First-principles data

compound, space group, system, theory, remark, result
Ta4ReTe10, Cm, "+2% biaxial strain in the (001) plane, other dimensions held", rVV10, -, DOS near E_F (about ±0.4 eV) 0.559 states/eV per atom; E_strained − E_unstrained 7.003 meV atom⁻¹; mean in-plane stress (negative in compression) 1.938 GPa
HfFeBC, P4/nmm, -, PBEsol, not the ground state; without LO-TO splitting, highest-frequency Γ mode without LO–TO splitting 1056 cm⁻¹
LaY4AlO9, Cm, -, r²SCAN, -, D_calc 5.349 g/cm^3; mean nearest-neighbour distance 2.116 Å; unit cell dimension a 13.70 Å; lattice parameter b 3.527 Å; lattice constant c 9.113 Å; β (conventional cell) 110.2 deg
RuNiAl2, P4/mmm, -, HSE06, -, θ_D from elastic constants 576.6 K
BaVO₂H, P4/mmm, -, AM05, -, total magnetic moment per atom 0.37 μB per atom
Ti₄Co₃IrSb₄, P-43m, -, PBEsol, -, median photon energy of the optical transitions 2.922 eV
cesium hexafluoroosmate(V), R-3m, -0.5% uniaxial strain along [1-100], r²SCAN, -, total magnetic moment per atom 0.38 μB per atom
In₅AlN₃As₃, P3m1, +1.5% shear strain between [0001] and [11-20], HSE06, -, DOS near E_F (about ±0.4 eV) 0.060 states/eV per atom